Computed values

Calculations on CdGePAs in R3m ([11-20]–[0001] shear strain: +4.5%) with optB88-vdW yield a density of states within about 0.2 eV of the Fermi level of 0.210 states/eV per atom, an energy relative to the unstrained cell of 3.001 meV/atom and a shear stress of 0.813 GPa.
Calculations on a 2D form of Sb6STe8 (both in-plane lattice constants changed by +2.4%) with DFT-LDA yield a calculated smallest direct gap of 0.636 eV.
Calculations on the strontium scandium hafnium oxide SrSc2HfO6 in R32 with GGA-PBEsol yield a mean electron effective mass of 0.51 electron masses.
Calculations on intermetallic WMo2 in Fmmm (+2% isotropic strain within the (100) plane) with EAM (force field) yield an energy relative to the unstrained cell of 20.13 meV/atom and a mean in-plane stress, positive in tension of 9.972 GPa.